First-principles data

O₃ on (211)-oriented rhodium with a preadsorbed MeCp density of 1.7 × 10¹⁴ cm⁻², 1.78 nm² surface supercell by RPBE//rev-vdW-DF2 (remark: the same calculation in rev-vdW-DF2 missed its lab check on clean surfaces; an adsorbed state may be short-lived; it may split as it lands; the layer has a lower arrangement that the search missed) => adsorption energy (negative if bound) -2.63 eV
Ti(N(CH3)2)4 adsorbed on Si-terminated C54-TiSi2(111) precovered with 5.5 I per nm², 1.82 nm² surface supercell by r2SCAN+rVV10//rev-vdW-DF2 (remark: the same calculation in rev-vdW-DF2 missed its lab check on clean surfaces) => adsorption energy (negative if bound) -0.89 eV
pyridine adsorbed on AlN(10-10), with one NH2 on each top Al and one H on each top N, molecular adsorbate, areal density 1.08 nm⁻² by r2SCAN+rVV10 (remark: not checked against measurements) => adsorption energy (negative if bound) -0.46 eV
ScI₃ on Al/Sc-terminated Al₃Sc(111) with 3.4 preadsorbed CH₃CH(CH₂)CH₃ per nm², 1.16 nm² surface supercell by optB88-vdW//rev-vdW-DF2 (remark: the same calculation in rev-vdW-DF2 missed its lab check on clean surfaces; the layer rearranges into a higher form than its reference, and a lower one may exist) => adsorption energy (negative if bound) -1.27 eV, change in adsorption energy from the clean surface (positive if weaker) 2.38 eV
SiH3(NMe2) adsorbed on α-quartz SiO2(10-10) with 7.6 vicinal silanols per nm², molecular adsorbate, areal density 0.76 nm⁻² by HSE06-D3//r2SCAN+rVV10 (remark: the same calculation in r2SCAN+rVV10 missed its lab check) => adsorption energy (negative if bound) -0.77 eV
Al(N(CH3)2)3 adsorbed on Al-terminated θ-CuAl2(001) precovered with 2.2 Me-amd per nm², 1.83 nm² cell, Me-amd: N,N'-dimethylacetamidinate by r2SCAN+rVV10//rev-vdW-DF2 (remark: the same calculation in rev-vdW-DF2 missed its lab check on clean surfaces; the layer rearranges into a higher form than its reference, and a lower one may exist; the layer has a lower arrangement that the search missed) => adsorption energy (negative if bound) -2.15 eV, change in adsorption energy from the clean surface (positive if weaker) 0.77 eV
F adatom on Al-terminated Ni₂Al₃(10-11) by optB88-vdW//rev-vdW-DF2 (remark: the same calculation in rev-vdW-DF2 missed its lab check) => adsorption energy (negative if bound) -6.01 eV, formation energy (against HF(g) and H2(g)) -2.21 eV
CH₃ on Ru(10-15) + 2.4 Me-amd/nm² precoverage, 1.69 nm² cell, Me-amd: N,N'-dimethylacetamidinate by RPBE//rev-vdW-DF2 (remark: the same calculation in rev-vdW-DF2 missed its lab check on clean surfaces) => adsorption energy (negative if bound) -1.43 eV
AlH(CH3)2 adsorbed on Al/Rh-terminated RhAl(110) precovered with 15.8 Al per nm², 1.01 nm² cell by RPBE//rev-vdW-DF2 (remark: the same calculation in rev-vdW-DF2 missed its lab check on clean surfaces) => adsorption energy (negative if bound) -0.84 eV
Ni(CH₂CHCH₂)₂ on nickel-terminated δ-Ni₂Si(100) (axes b < a < c) with a pre-existing silicon coverage of 13.4 atoms per nm², 1.05 nm² surface supercell by rev-vdW-DF2 (remark: this method missed its lab check on clean surfaces; the surface itself rearranges) => adsorption energy (negative if bound) -2.93 eV
Si₂Cl₆ on Si-terminated IrSi(011) (cell axes b < a < c) pre-covered with 7.6 Cl/nm², 1.57 nm² surface supercell by RPBE//rev-vdW-DF2 (remark: the same calculation in rev-vdW-DF2 missed its lab check on clean surfaces) => adsorption energy (negative if bound) 0.21 eV, change in adsorption energy from the clean surface (positive if weaker) -0.19 eV
SiCl₄ on N(CH₃)₂-covered, Si-terminated NbSi₂(10-12) (N(CH₃)₂ coverage 3.3 nm⁻²), 1.53 nm² surface supercell by r2SCAN+rVV10//rev-vdW-DF2 (remark: the same calculation in rev-vdW-DF2 missed its lab check on clean surfaces; the search may have missed a lower arrangement of the layer) => adsorption energy (negative if bound) -0.49 eV, change in adsorption energy from the clean surface (positive if weaker) -0.08 eV